DFT results

PBE0-D3(BJ)//ωB97X-D3(BJ) predicts that the gas-phase reaction Ru(C2H5)Cp(CO) + Si(OOH)(OSiH3)3 → RuH(OOSi(OSiH3)3)(C2H5)Cp(CO) (second reactant: a molecular model of a hydroperoxide; surface modeled: silica) (remark: not checked against measurements) has a H(TS) − H(separated reactants) at 298 K on the singlet (S = 0) surface of 49.8 kJ mol⁻¹.
RPBE//rev-vdW-DF2 gives SiH2SiH2 surface species on a NiSi2(111) slab with silicon termination (remark: the same calculation in rev-vdW-DF2 missed its lab check) a formation energy referenced to gas-phase SiH4 and H2 of -0.40 eV.
HSE06-D3(BJ)//r²SCAN+rVV10 predicts that the reaction O-H* + PH3 → O-PH2* + H2 on SiOCH model surface of methylated a-SiO2 (2.8 Si-CH3/nm², 1.4 OH/nm²) (supercell area of 1.45 nm²) (remark: not checked against measurements; one patch of a glass that a learned potential made; the slab may have a lower form) has an E(adsorbed products) − E(separated reactants) of 0.13 eV, a reaction energy from the separated reactants to the separated products of 0.19 eV and a reaction energy for desorption of the gaseous product of 0.06 eV.
rev-vdW-DF2 gives C2H2_ad → 2 CH_ad on Al/Ir-terminated IrAl(110) a dTS(C–C) of the breaking bond of 2.18 angstrom, a TS imaginary mode frequency with a frozen slab (absolute value) of 316 cm-1, a Bader charge on the adsorbate in the transition state (net) of -1.58 e and a zero-point energy correction to the forward activation energy of -0.09 eV.
r²SCAN ΔSCF gives a pair made of a H interstitial defect and the Y vacancy in cubic yttrium oxide (charge -2, on the Y site with 6 O at 2.25 to 2.33 Å, atom: O with 3 Y at 2.13 to 2.22 Å, 2.6 Å from the defect) (remark: such values missed their lab check) an O 1s core-level shift (CLS) referenced to the ideal bulk crystal of -1.27 eV, an initial-state term of ΔEB(O 1s) (defective minus perfect crystal) of -1.28 eV and a final-state contribution to the O 1s core-level shift relative to the perfect crystal of 0.01 eV.
HSE gives interstitial O in amorphous In-Ga-Zn oxide (In:Ga:Zn = 4:2:3) (at a site where it rests at charge 0 as a peroxide ion, with O bonded to In at 2.12 Å, In at 2.20 Å, In at 2.55 Å, and O bonded to Zn at 1.94 Å, In at 2.18 Å, Ga at 2.23 Å) (remark: a learned potential made the glass; not checked against measurements, and a related check on crystals missed; the RPA puts such levels lower in energy; one site in one model; includes a lasting rearrangement of the glass) an Ec − ε(−2/0) of 0.83 eV.
rev-vdW-DF2 predicts that AlH2Cl* on Al-terminated θ-CuAl2(001) (remark: this method missed its lab check on binding energies) has a harmonic free energy of adsorption at 10 Pa and 200 °C of -0.48 eV, a harmonic free energy of adsorption at 10 Pa and 300 °C of -0.23 eV and a harmonic free energy of adsorption at 10 Pa and 400 °C of 0.03 eV.
rev-vdW-DF2//r²SCAN+rVV10 predicts that the reaction Ru(C6H6)(chd) → C12H13Ru* + H* (by C-H scission; Ru(C6H6)(chd) = (benzene)(1,3-cyclohexadiene)ruthenium) at a full inhibitor layer of aniline (bound by aniline → C6H6N* + ½ H2; 1.9 per nm²) on bare Ru(0001) surface (supercell area of 1.57 nm²) (remark: not checked against measurements; a spectator ligand has slipped on or left its metal) has an E(adsorbed products) − E(separated reactants) of 0.05 eV.
GGA-PBEsol predicts that the band of the rock of CH3 bonded to N (the highest in wavenumber of 3 such; one mode per cell) at the reacting site after the step Ge-H* + SiMe3(NMe2) → Ge-NMe2* + SiHMe3 on Ge(100)-(2×1), with one H on each dimer atom (1.3 nm² cell) (remark: not checked against measurements; the product may have lower forms; rough, from few k-points) has an infrared intensity per cell, sum of the two in-plane polarizations of 4.4 km/mol.
ωB97X-D3(BJ) gives gaseous CF3Cl⁺ (doublet, cation of: chlorotrifluoromethane) a centre-to-ligand C–F distance of 1.250 angstrom, a R_C–Cl of 2.466 angstrom, a narrowest Cl–C–F angle of 95 °, a largest ∠Cl–C–F of 97 ° and an angle subtended at C by two F atoms of 119 °.
harmonic transition-state theory on RPBE//rev-vdW-DF2 gives the elementary step CHNC(CH3)NC* + * → CNC(CH3)NC* + H* on Rh(111) (remark: no saddle, as the path falls straight to the products) a base-10 logarithm of the forward reaction rate constant in s⁻¹ at 200 °C of 8.0, a base-10 logarithm of the forward reaction rate constant in s⁻¹ at 300 °C of 9.0, a base-10 logarithm of the forward reaction rate constant in s⁻¹ at 400 °C of 9.6 and a log10 of the site-normalized backward rate constant in s⁻¹ at unit coverages, 300 °C of 3.4.
r²SCAN + T-matrix and Boltzmann transport predicts that substitutional Sn on the Al site in aluminum antimonide in #216 (charge state +1, free-carrier scattering neglected) (remark: this method missed its lab check on dopants that give free carriers; the defect's scattering is probably a little low) has a n_defect for a 10% reduction in κL at 300 K of 6.7e+18 cm⁻³ and a n_defect for a 50% reduction in κL at 300 K of 9.7e+19 cm⁻³.